Simulation summary

Crystal	Space group	System	Method	Result
GaN$_{3}$ScY	I4mm	on the lattice of YScInN3	LDA	calculated band gap 0.44 eV
MoSSe$_{3}$Te$_{2}$W$_{2}$	-	free-standing 2D crystal	HSE06@PBE	calculated smallest direct gap 1.876 eV
AuPb$_{4}$Pd	I422	+2.4% biaxial strain in the (001) plane, other dimensions held	PBEsol	mean density of states in a window of roughly ±0.2 eV centred on E$_{F}$ 0.470 states/eV per atom
MoS$_{8}$V$_{2}$W	Pmm2	-	LDA	calculated band gap 0.00 eV
Be$_{3}$HgS$_{3}$Se	P3m1	-	PET-OMat-S+D3(BJ) (machine-learned potential)	single-crystal elastic constant C44 37.42 GPa
CCr$_{2}$NNb$_{2}$	P4mm	+3% uniaxial strain along [100]	PW91	mean density of states in a window of roughly ±0.2 eV centred on E$_{F}$ 0.459 states/eV per atom
Ba$_{2}$O$_{9}$SrTi$_{3}$	Cmmm	-1% biaxial strain in the (001) plane	PBEsol	unit-cell parameter a 5.529 Å; cell parameter along the b axis 16.57 Å; cell length c 3.973 Å; theoretical density 5.928 g/cm³; average nearest-neighbor distance 2.116 Å; shortest Ba nearest-neighbour distance 2.763 Å
AlGa$_{4}$InSb$_{6}$	Cm	-	PBE	formation energy from the elements -0.14 eV/atom